Simulation summary

LAK ΔSCF on r2SCAN geometries run on amorphous mixed oxide of indium, gallium and zinc in the atomic proportions 5:1:6, Zn atom (neighbours O at 1.88, 1.88 and 1.90 Å; nearest metal Zn at 2.63 Å; 2.14 Å from the defect) at an O vacancy (charge +2; the missing O was bonded to 2 In and 2 Zn; nearest metals Zn at 2.1 Å, In at 2.2 Å, In at 2.6 Å, Zn at 2.8 Å and Zn at 3.1 Å) (remark: not checked against measurements; a learned potential made the glass; without the cell's charged background, about 0.2 eV higher per unit of positive charge) finished: Zn 2p chemical shift in binding energy, referenced to the average of all Zn sites in the defect-free film = 0.87 eV
LAK ΔSCF on r2SCAN geometries run on non-crystalline Ga-Zn oxide of metal composition Ga:Zn = 1:1, Zn atom (neighbours O at 1.93, 1.98, 2.23 and 2.36 Å; H at 1.69 Å; nearest metal Zn at 2.74 Å; 1.69 Å from the defect) at interstitial H (charge -1; as H on metal; nearest metals Zn at 1.7 Å, Zn at 1.7 Å, Zn at 2.8 Å, Zn at 3.1 Å and Ga at 3.2 Å) (remark: not checked against measurements; a learned potential made the glass; usually not the lowest form at this charge; without the cell's charged background, about 0.2 eV higher per unit of positive charge) finished: Zn 2p chemical shift in binding energy, referenced to the average of all Zn sites in the defect-free film = 0.03 eV
r2SCAN ΔSCF run on amorphous Ga-Zn oxide (Ga:Zn = 1:5), metal with a share of the trapped electrons at interstitial H (charge -1; with two electrons trapped on metals) (remark: not checked against measurements; a learned potential made the glass; without the cell's charged background, about 0.2 eV higher per unit of positive charge; most sites may ionize in a larger cell; most sites include a lasting rearrangement of the glass; most sites are probably less stable than at charge +1) finished: Zn 2p binding energy minus its mean value in the defect-free film (averaged over 42 Zn sites) = -0.13 eV, min. ΔBE(Zn 2p) (42 Zn sites, vs. mean Zn BE of the defect-free film) = -0.86 eV, XPS binding-energy shift of Zn 2p from the zinc average in the defect-free film (highest value among 42 sites where the probed atom is Zn) = 0.62 eV, average Zn 2p chemical shift for zinc bonded to 2 O (9 sites, relative to the mean zinc binding energy in the defect-free film) = 0.05 eV, average Zn 2p chemical shift for zinc bonded to 3 O (33 sites, relative to the mean zinc binding energy in the defect-free film) = -0.18 eV
HSE06 ΔSCF on r2SCAN geometries run on amorphous mixed oxide of indium, gallium and zinc in the atomic proportions 2:1:3, Zn atom (with a share of the trapped electrons; neighbours O at 1.92, 2.02 and 2.05 Å; nearest metal In at 2.55 Å; 6.4 Å from the defect) at an O vacancy holding one H (charge -1; as H on metal; the missing O was bonded to 3 In and 1 Zn; nearest metals In at 2.0 Å, Zn at 2.4 Å, In at 2.4 Å, In at 2.5 Å and Zn at 2.9 Å) (remark: not checked against measurements; a learned potential made the glass; metals trap two of the electrons, and in HSE06 such forms are almost never as stable as charge +1; includes a lasting rearrangement of the glass; without the cell's charged background, about 0.2 eV higher per unit of positive charge) finished: Zn 2p chemical shift in binding energy, referenced to the average of all Zn sites in the defect-free film = 0.29 eV
r2SCAN ΔSCF run on amorphous mixed oxide of indium, gallium and zinc in the atomic proportions 3:1:1, Zn atom (neighbours O at 1.95, 2.08, 2.10 and 2.17 Å; H at 1.70 Å; nearest metal Ga at 2.82 Å; 1.7 Å from the defect) at an O vacancy with one H 2.9 Å away (charge -1; as H on metal; the missing O was bonded to 2 In, 1 Ga and 1 Zn; the metals nearest to the vacant site are In at 1.4 Å, Ga at 1.7 Å, In at 2.5 Å, Zn at 2.5 Å and In at 3.6 Å) (remark: not checked against measurements; a learned potential made the glass; metals trap two of the electrons, and in HSE06 such forms are almost never as stable as charge +1; without the cell's charged background, about 0.2 eV higher per unit of positive charge) finished: Zn 2p chemical shift in binding energy, referenced to the average of all Zn sites in the defect-free film = 0.01 eV
r2SCAN ΔSCF run on amorphous mixed oxide of indium, gallium and zinc in the atomic proportions 4:2:3, Zn atom (with a share of the trapped electrons; neighbours O at 1.93, 2.00 and 2.08 Å; nearest metal In at 2.52 Å; 1.8 Å from the defect) at an O vacancy with one H 2.7 Å away (charge -1; as H on metal; the missing O was bonded to 1 In, 1 Ga and 1 Zn; the metals nearest to the vacant site are Zn at 1.8 Å, In at 1.8 Å, In at 2.8 Å, In at 2.9 Å and Ga at 3.1 Å) (remark: not checked against measurements; a learned potential made the glass; metals trap two of the electrons, and in HSE06 such forms are almost never as stable as charge +1; without the cell's charged background, about 0.2 eV higher per unit of positive charge) finished: Zn 2p chemical shift in binding energy, referenced to the average of all Zn sites in the defect-free film = -0.13 eV
PBEsol ΔSCF on r2SCAN geometries run on GaAs (gallium(III) arsenide), Zn-on-Ga substitution adjacent to a Sn-on-Ga substitution, charge 0, atom: Zn with 4 As at 2.43 to 2.45 Å, part of the defect (remark: such values missed their lab check, which had only other elements; one k-point can split like atoms by about 0.3 eV) finished: Zn 2p core-level binding energy shift relative to substitutional Zn on the Ga site in charge state -1 = 0.27 eV
LAK ΔSCF on r2SCAN geometries run on amorphous mixed oxide of indium, gallium and zinc in the atomic proportions 1:1:2, Zn atom (neighbours O at 1.94, 1.99 and 2.03 Å; H at 1.67 Å; nearest metal Zn at 2.69 Å; 1.67 Å from the defect) at an O vacancy with one H 2.1 Å away (charge -1; as H on metal; the missing O was bonded to 1 Ga and 3 Zn; the metals nearest to the vacant site are Ga at 1.5 Å, Zn at 1.7 Å, Zn at 1.8 Å, Zn at 2.0 Å and Zn at 3.3 Å) (remark: not checked against measurements; a learned potential made the glass; it may ionize in a larger cell; metals trap two of the electrons, and in HSE06 such forms are almost never as stable as charge +1; without the cell's charged background, about 0.2 eV higher per unit of positive charge) finished: Zn 2p chemical shift in binding energy, referenced to the average of all Zn sites in the defect-free film = -0.24 eV
HSE06 ΔSCF on r2SCAN geometries run on amorphous mixed oxide of indium, gallium and zinc in the atomic proportions 1:3:2, metal atom (of those within 4 Å) whose 1s level changes most at an O vacancy (charge +2) (remark: not checked against measurements; a learned potential made the glass; without the cell's charged background, about 0.2 eV higher per unit of positive charge; some sites include a lasting rearrangement of the glass) finished: Zn 2p binding energy minus its mean value in the defect-free film (averaged over 13 Zn sites) = 0.34 eV, min. ΔBE(Zn 2p) (13 Zn sites, vs. mean Zn BE of the defect-free film) = -0.57 eV, XPS binding-energy shift of Zn 2p from the zinc average in the defect-free film (highest value among 13 sites where the probed atom is Zn) = 1.27 eV, average Zn 2p chemical shift for zinc bonded to 3 O (4 sites, relative to the mean zinc binding energy in the defect-free film) = 0.83 eV, average Zn 2p chemical shift for zinc bonded to 4 O (7 sites, relative to the mean zinc binding energy in the defect-free film) = 0.05 eV
r2SCAN ΔSCF on HSE06 geometries run on a-SiO2-coated a-InGaZnO4, Zn atom (bonded to 4 O at 1.88 to 2.08 Å; 2.0 Å from the defect's centre; 1.1 Å into the amorphous InGaZnO4 from the interface) at an O vacancy (charge +2; 2.2 Å into the amorphous InGaZnO4 from the interface) in a stack (remark: atoms' shifts narrowly missed their lab check; one small model of the interface; includes a wider rearrangement of the stack; an unsure alignment; the defect has rebonded away from its first site) finished: ΔBE (Zn 2p, same atom, with defect minus without) = 0.12 eV
r2SCAN ΔSCF run on non-crystalline In-Zn oxide of metal composition In:Zn = 1:5, metal with a share of the trapped electrons at an O vacancy (charge 0) (remark: not checked against measurements; a learned potential made the glass; some sites may ionize in a larger cell; some sites include a lasting rearrangement of the glass) finished: Zn 2p binding energy minus its mean value in the defect-free film (averaged over 29 Zn sites) = 0.08 eV, min. ΔBE(Zn 2p) (29 Zn sites, vs. mean Zn BE of the defect-free film) = -0.46 eV, XPS binding-energy shift of Zn 2p from the zinc average in the defect-free film (highest value among 29 sites where the probed atom is Zn) = 0.73 eV, Zn 2p binding energy shift scatter (1σ, 29 sites where the selected atom is Zn) = 0.30 eV, average Zn 2p chemical shift for zinc bonded to 2 O (4 sites, relative to the mean zinc binding energy in the defect-free film) = 0.55 eV, average Zn 2p chemical shift for zinc bonded to 3 O (25 sites, relative to the mean zinc binding energy in the defect-free film) = 0.00 eV
r2SCAN ΔSCF run on amorphous Ga-Zn oxide (Ga:Zn = 1:2), Zn atom (neighbours O at 1.90, 1.95, 2.01 and 2.11 Å; nearest metal Zn at 3.18 Å; 3.47 Å from the defect) at interstitial H (charge +1; as a hydroxyl; nearest metals Ga at 2.5 Å, Zn at 2.5 Å, Zn at 2.8 Å, Ga at 3.0 Å and Zn at 3.3 Å) (remark: not checked against measurements; a learned potential made the glass; includes a lasting rearrangement of the glass; without the cell's charged background, about 0.2 eV higher per unit of positive charge) finished: Zn 2p chemical shift in binding energy, referenced to the average of all Zn sites in the defect-free film = -0.16 eV
LAK ΔSCF on r2SCAN geometries run on amorphous In-Ga-Zn oxide (In:Ga:Zn = 4:1:1), Zn atom (neighbours O at 1.91, 1.91 and 2.06 Å; H at 1.64 Å; nearest metal Ga at 3.01 Å; 1.64 Å from the defect) at an O vacancy with one H 2.6 Å away (charge -1; as H on metal; the missing O was bonded to 3 In and 1 Zn; the metals nearest to the vacant site are Ga at 1.7 Å, In at 1.7 Å, In at 2.5 Å, In at 2.9 Å and Zn at 3.2 Å) (remark: not checked against measurements; a learned potential made the glass; metals trap two of the electrons, and in HSE06 such forms are almost never as stable as charge +1; without the cell's charged background, about 0.2 eV higher per unit of positive charge) finished: Zn 2p chemical shift in binding energy, referenced to the average of all Zn sites in the defect-free film = -0.41 eV
r2SCAN ΔSCF run on non-crystalline In-Zn oxide of metal composition In:Zn = 1:2, Zn atom (neighbours O at 2.00, 2.02 and 2.06 Å; H at 1.61 Å; nearest metal Zn at 3.07 Å; 1.61 Å from the defect) at an O vacancy with one H 2.4 Å away (charge -1; as H on metal; the missing O was bonded to 2 In and 2 Zn; the metals nearest to the vacant site are In at 1.8 Å, Zn at 2.2 Å, In at 2.4 Å, Zn at 2.4 Å and Zn at 3.5 Å) (remark: not checked against measurements; a learned potential made the glass; it may ionize in a larger cell; metals trap two of the electrons, and in HSE06 such forms are almost never as stable as charge +1; without the cell's charged background, about 0.2 eV higher per unit of positive charge) finished: Zn 2p chemical shift in binding energy, referenced to the average of all Zn sites in the defect-free film = 0.12 eV